Calculated properties

Formula & Space group & Method & Bandwidth of hyperbolic dispersion [eV] & Interband ε_2 averaged over 800–2500 nm \\
\hline
La5Zr3N8 & R-3m & DFT-r2SCAN & 0.00 & 3.9 \\
Zr6GaP2 & P-62m & DFT-r2SCAN & 0.00 & 33 \\
La5S6 & C2/m & r2SCAN+rVV10 & 0.00 & 6.3 \\
La2BiSe & R-3m & r2SCAN+rVV10 & 0.00 & 5.9 \\
Sc4Ru3Cu & P4/mmm & DFT-r2SCAN & 0.00 & 34 \\
ScMg2Hf & P4mm & DFT-r2SCAN & 0.01 & 42 \\
SrAu6Si2 & P4/mmm & DFT-r2SCAN & 0.00 & 32 \\
AuInGa2 & P2_1/m & DFT-r2SCAN & 0.00 & 63 \\
Ca2Au3Al4Sn & P-4m2 & DFT-r2SCAN & 0.00 & 33 \\
SrNiPd2Ga4 & R-3m & DFT-r2SCAN & 0.00 & 29 \\
Y6Ru2Cu & Immm & DFT-r2SCAN & 0.00 & 40 \\
Ca3Rh2Zn & R-3c & DFT-r2SCAN & 0.00 & 12 \\
Ba2Ag3Al4Ge & P-4m2 & DFT-r2SCAN & 0.00 & 39 \\
Li3Ir2Ga3 & R3m & DFT-r2SCAN & 0.00 & 43 \\
Mg2Cu7Al12 & P-6 & DFT-r2SCAN & 0.00 & 73 \\
Ca3RhCu & Pmmn & DFT-r2SCAN & 0.00 & 26 \\
ScMgNb & P4/nmm & DFT-r2SCAN & 0.00 & 50 \\
Sc3Ni4Al2 & C2/m & DFT-r2SCAN & 0.00 & 33 \\
LaMgPd2In4 & Amm2 & DFT-r2SCAN & 0.00 & 43 \\
Y3AgAu2 & P4/mmm & DFT-r2SCAN & 0.00 & 28 \\
Ca2InBi4 & I4/mmm & r2SCAN+rVV10 & 0.00 & 36 \\
AgZn5 & Amm2 & DFT-r2SCAN & 0.00 & 34 \\
La2PdCu3Zn4 & P-4m2 & DFT-r2SCAN & 0.00 & 53 \\
Sr3PdSn3Ge2 & P-62m & DFT-r2SCAN & 0.00 & 27 \\
Zr2Al5Si & Pbam & DFT-r2SCAN & 0.00 & 49 \\
Ag6GaAl5 & C2/m & DFT-r2SCAN & 0.00 & 41 \\
YIrGa4Al & P4/mmm & DFT-r2SCAN & 0.00 & 31 \\
Ba2Bi3 & P4/mbm & r2SCAN+rVV10 & 0.00 & 21 \\
Mg6PdCu2 & Immm & DFT-r2SCAN & 0.00 & 59 \\
RbTaTe3 & P6_3/mmc & r2SCAN+rVV10 & 0.00 & 14 \\
Ca4TiTa3N8 & R-3m & DFT-r2SCAN & 0.12 & 0.82 \\
MgHfPd4Zn2 & P4/mmm & DFT-r2SCAN & 0.00 & 23 \\